Crystal & Symmetry & Case & Method & Remark & Result \\
\hline
wurtzite GaN & P63mc & Cd on Ga's site next to Mn on Ga's site, charge +1, spin 1, about Cs symmetry, nucleus: Ga with 4 N at 1.88 to 2.05 Å, 3.26 Å from the atom with the most spin, mean of 2 alike & DD-PBE0 on HSE06 geometries & - & quadrupole coupling eQVzz/h of ⁶⁹Ga 28.7 MHz; net spin on the atom (in its Voronoi cell) 0.007 electrons \\
amorphous GaZnO_x (Ga/Zn = 1/2) & - & O atom (bonded to 1 Ga and 3 Zn; 2.78 Å from the defect) at an O vacancy holding two H (charge 0; as two H on metals; the missing O was bonded to 1 Ga and 3 Zn; nearest metals Ga at 1.8 Å, Zn at 2.1 Å, Zn at 2.2 Å, Zn at 3.1 Å and Zn at 3.2 Å) & LAK on r2SCAN geometries & such values missed their lab check; a learned potential made the glass; includes a lasting rearrangement of the glass & quadrupole coupling C_Q of ¹⁷O 3.05 MHz \\
RuCp2 adsorbed on bare tetragonal SrTiO3(001), TiO2-ended & - & molecular adsorption, coverage 0.83 nm⁻² & RPBE-D3//r2SCAN+rVV10 & not checked against measurements; the real surface's reconstruction is left out & adsorption energy (negative if bound) -1.07 eV \\
regular Si–O bond in the interfacial region of SiO$_{2}$ on Si(001) & - & 0.7 Å into the amorphous SiO2 from interface 1, total charge 0, reaction: among the atoms of Si-O + HCl, a step that breaks Cl-H and forms Si-Cl and O-H & RPBE & one path at one site in one model; not checked against measurements & reaction energy (final less initial state) 1.59 eV \\
gaseous GeHF3 & - & name: trifluorogermane & G0W0@ωB97X-D3(BJ)//ωB97X-D3(BJ) & not checked against measurements & binding energy of occupied level 6 (counted from the highest, with levels of like energy grouped) 20.7 eV; binding energy of occupied level 7 (counted from the highest, with levels of like energy grouped) 37.4 eV \\
Si(100)-(2×1), with one NH2 and one H on each dimer, and every NH2 on the same side of the row & - & etch step (*Si)2(*SiH)Si(NH2) + HBr(g) → (*Si)2SiBr(NH2) + *SiH2 (HBr breaking the Si-Si dimer bond), 1.18 nm² cell & transition-state theory on HSE06-D3(BJ)//r2SCAN+rVV10 & r2SCAN+rVV10 missed its lab check on barriers; a higher saddle may lie on the way & log10 of the rate of crossing the barrier in s⁻¹ (from the gas at 1 Torr, per free site, 250 °C) -1.2; log10 of the rate of crossing the barrier in s⁻¹ (from the gas at 1 Torr, per free site, 600 °C) 0.6 \\
SiH3SiH2 adsorbed on Si-terminated tetragonal MoSi2(112) precovered with 5.6 I per nm² & - & 1.24 nm² cell & rev-vdW-DF2 & the surface itself rearranges; the layer rearranges into a higher form than its reference, and a lower one may exist; the search may have missed a lower arrangement of the layer & net Bader charge on the adsorbate 0.02 e; work function change on adsorption -0.33 eV; highest harmonic wavenumber of the adsorbate 2171 cm-1 \\
4H-SiC & P63mc & Mn on C's site, 4H polytype, quasi-cubic (k) C site, charge +1, 2 unpaired electrons, Mn relaxed off the site, like an interstitial beside a vacancy & HSE06 (partly with r2SCAN force constants) + T-matrix & not checked against measurements; the defect's scattering is probably a little low; a charged defect's resonance can depend on the cell's size; leaves out scattering by the defect's spin or reorientation; from a small supercell, whose images affect the defect strongly & lowest resonant phonon-scattering frequency (sharp or broad, from the scattering phase shifts) 4.7 THz \\